Simulation summary

Within optB88-vdW, a neutral Se-site vacancy (V(Se)) (site 3 of 5) in ZrPt₃Se₅Te₃ (space group P3m1) (calculated in a cell of 36 atoms) is found to have a density of states within about 0.4 eV of the Fermi level of 0.356 states/eV per atom.
Within SG4, Y₂SSeH₂ (space group P3̄m1) is found to have an electron effective mass of 0.28 m_e.